{"compound": "zinc-blende ZnS(110) bearing a full H2S layer (one per top Zn) that is one-third dissociated to SH and H", "system": "reaction S-H* + Si2Cl6 → S-Si(SiCl3)Cl2* + HCl (first ligand exchange; SiCl3 = trichlorosilyl), surface cell area 1.22 nm²", "method": "r²SCAN+rVV10", "remark": "the reference surface relaxed to a lower form", "Si-S bond length of the newly formed bond in the product [Å]": 2.07}